ωB97X-D3(BJ) predicts that gaseous WCl5(C2H4) (name: pentachloro(ethylene)tungsten) has a maximum bond angle θ(Cl-W-Cl) of 179 degrees.
ωB97X-D3(BJ) predicts that gaseous WCl4Br⁻ (triplet, anion of: bromotetrachlorotungsten) has a maximum bond angle θ(Cl-W-Cl) of 120 degrees.